Formula, Space group, System, Functional, Remark, Result, experimental value
AlCe, -, "slab cut parallel to the (110) plane, approximately 9 Å thick", rVV10, -, magnetic moment 0.5 μB/atom, -
zinc-blende ZnS, -, "bismuth on the sulfur site, substitution level 1/16", GGA-PBEsol, -, substitution energy 3.9 eV, -
tantalum(V) oxide, "Cmmm, No. 65", "palladium on the tantalum site, Pd doping level: 8.33%", HSE, doubtful, computed widest gap near the Fermi level 1.483 eV, undoped Ta2O5 (phase not stated): band gap = 3.85 eV (crystalline)
NaCl-type neptunium monosulfide, -, "neutral vacancy on the neptunium sublattice, 32-atom simulation cell, S-rich chemical potentials", MACE-MPA-0 (machine-learned potential), -, formation energy -1.5 eV, -
Ir5FeSc2B2, "P4/mbm, No. 127", -, r²SCAN, -, density of states within about 0.4 eV of the Fermi level 0.269 states/eV per atom; spin polarisation near the Fermi level 11.87 %; largest spin moment on one atom 3.416 μB, -
Al2SnWO8, Cm, "Sb substituting for Sn, 1 in 4", DD-RSH-CAM, -, computed gap between filled and empty levels 2.806 eV; net spin moment of the cell 1 μB; largest spin moment on one atom 0.456 μB, -
SnPdMgLi, "F-43m, No. 216", "indium on the magnesium site, In doping level: 12.5%", GGA-PBEsol, -, density of states within about 0.4 eV of the Fermi level 0.251 states/eV per atom, -
Ga2Pt3Ca, "P6/mmm, No. 191", -, GGA-PBEsol, -, bulk modulus 152 GPa, -
Mo2WS3Te3, "Cm, No. 8", "isolated sheet, 1 layer thick", HSE06+D3(BJ), doubtful, electron affinity 4.7 eV, -
Fe6V7, "R-3m, No. 166", -, PET-OMat-S (machine-learned potential), -, elastic constant C44 58.92 GPa; Poisson's ratio (Hill average) 0.317; longitudinal speed of sound in a polycrystal 5.979 km/s; transverse speed of sound in a polycrystal 3.098 km/s; elastic Debye temperature 449.0 K, -
Ba2LaNbO6, I4/m, "neutral O vacancy (6-fold site), 40-atom cell", GGA-PBEsol, -, largest shift of a host atom 0.164 Å, -
Zn4CsP3, "P4/mmm, No. 123", "strontium on the cesium site, substitution level 1/4", vdW-DF3-opt1, -, computed gap between filled and empty levels 0.000 eV, -
calcium dioxide, "C2/c, No. 15", "(010) surface, 3.5 Å slab", HISS, doubtful: it includes the strain energy of another functional's geometry, surface energy 1.0 J/m2, -
BiIn2LaSe4, "P2/m, No. 10", "neutral vacancy on the indium sublattice (site 2 of 2), 32-atom cell, chemical potentials of the pure elements", r2SCAN+SOC, doubtful: it includes the strain energy of another functional's geometry, formation energy 0.5 eV, -
RbAgC2, P4/mmm, "(110) surface, 9.5 Å film", HSE, -, computed band gap 3.6 eV, -
zinc gallium oxide, "Imma, No. 74", "magnesium on the zinc site, substitution level 1/4", r²SCAN, -, lattice constant a 5.810 Å; lattice constant b 5.927 Å; lattice constant c 8.307 Å; mean distance from the doped site to its 6 nearest neighbours 2.047 Å; change in volume per atom -0.395 %, -
KGeF3, P21/m, "(010) surface, 11.2 Å film", GGA-PBEsol, -, surface energy 0.2 J/m2, -
Al3Cu2NiHf2Sc, "Amm2, No. 38", "(010) surface, 11.1 Å slab", r²SCAN, -, work function 3.6 eV, -
NiCoMo2Ge2, "Pmc2_1, No. 26", -, r²SCAN, -, volume 13 Å³/atom, -
Nb4Ti2N3, "Cm, No. 8", "tungsten on the niobium site (site 3 of 3), substitution level 1/12", r²SCAN, -, lattice constant a 5.263 Å; lattice constant b 9.060 Å; lattice constant c 4.880 Å; mean distance from the doped site to its 3 nearest neighbours 2.119 Å; change in volume per atom -0.729 %, -
ordered Hf0.5Zr0.5Pd2In, "P-6m2, No. 187", "neutral vacancy on the palladium sublattice (next to 3 Hf, 3 In, 4 Pd and 1 Zr), 32-atom host supercell", vdW-DF3-opt1, -, density of states within about 0.4 eV of the Fermi level 0.555 states/eV per atom, -
RbInP, C2/m, "(010) surface, 10.4 Å film", GGA-PBEsol, -, electron affinity 2.3 eV, -
RbKLiAs, P21/m, -, MACE-MPA-0 (machine-learned potential), -, formation energy -0.4 eV/atom, -
FeSb2O6, "P4_2/mnm, No. 136", "(100) surface, 4.7 Å slab", HISS, -, magnetic moment 0.4 μB/atom, -